| Crystal | Symmetry | Method | Electron-phonon mass enhancement parameter λ |
|---|---|---|---|
| TlSc$_{4}$Se$_{3}$ | No. 194 | linear response in r²SCAN | 0.65 |